Cs2SCl4IBr (space group #107); HSE06; calculated smallest direct gap 2.397 eV
ordered Sr0.5Ca0.5Te (space group #123); BLYP; calculated smallest direct gap 2.119 eV
thortveitite-type indium disilicate, -0.8% uniaxial strain along [010]; GLLB-SC; calculated smallest direct gap 5.677 eV
YK2O6Cl (space group #225); DD-r²SCANH+SOC; calculated smallest direct gap 4.032 eV
ordered Si0.125Ge0.875 (space group #115), -3% uniaxial strain along [110]; r2SCAN; calculated smallest direct gap 0.681 eV
Hg4MgSe2Te3 (space group #119); HSE06; calculated smallest direct gap 0.395 eV; orientationally averaged effective hole mass (harmonic average) 0.110 m_0
cubic gallium antimonide, +2.4% biaxial strain in the (111) plane, other dimensions held; sX-LDA (remark: doubtful: the gap is so narrow that the bands may be crossed or inverted); calculated smallest direct gap 0.118 eV; vs observed: unstrained GaSb (zincblende, F-43m): band gap 0.73 eV (300 K)
RbCdBiI6 (space group P312); DD-PBE0; calculated smallest direct gap 4.253 eV
Ga4SrO7 (space group #15), +1.5% uniaxial strain along [010], other dimensions held; MGGAC; calculated smallest direct gap 3.431 eV
HgPdF6 (space group #148), on the lattice of NiHgF6; HSE06; calculated smallest direct gap 3.799 eV
RhLuH6 (space group #166); HSE06; calculated smallest direct gap 2.960 eV; orientationally averaged effective hole mass (harmonic average) 0.238 m_0; Hill shear modulus 47.40 GPa; VRH Young's modulus 120.0 GPa; elastic tensor component C11 175.7 GPa; elastic tensor component C12 45.21 GPa
TlRb2I3 (space group #71), -0.75% biaxial strain in the (001) plane; PBEsol; calculated smallest direct gap 3.264 eV
BaKAuF6 (space group C2), on the lattice of BaAgAuF6; HSE06 (remark: doubtful: this method may have relaxed the cell to another structure than the given one); calculated smallest direct gap 3.595 eV
LiCsS (space group #166); TASK; calculated smallest direct gap 3.929 eV
AlZnPSe (space group #160); HSE06; calculated smallest direct gap 3.138 eV
brookite titanium dioxide (space group #61); M05-2X; calculated smallest direct gap 7.361 eV; vs observed: band gap 3.0 eV (brookite)
Hf2CN4 (space group #164); HSE06; calculated smallest direct gap 3.864 eV
Cd5STe4 (space group I-4), +1.12% shear strain between [001] and [110]; TASK; calculated smallest direct gap 1.921 eV
gallium vanadate (GaVO4) (space group #12), on the lattice of AlVO4; HSE06; calculated smallest direct gap 3.905 eV
Pb2TeBr2 (space group #166), on the lattice of Pb2TeI2; vdW-DF3-opt2; calculated smallest direct gap 1.690 eV
Sc2Se2Te (space group #71); r2SCAN; calculated smallest direct gap 1.536 eV
germanium diselenide (GeSe2) (space group #122), +3% biaxial strain in the (110) plane, other dimensions held; MN15; calculated smallest direct gap 4.073 eV; vs observed: unstrained GeSe2 (P21/c): band gap 2.5 eV (crystalline)
AlInMgO4 (space group #160), +2% uniaxial strain along [0001]; LDA; calculated smallest direct gap 2.737 eV
AlGaBeSe4 (space group #82), -0.8% biaxial strain in the (001) plane; HSE06; calculated smallest direct gap 2.849 eV; E_strain 0.744 meV per atom; half-trace of the in-plane stress tensor (compression negative) -0.669 GPa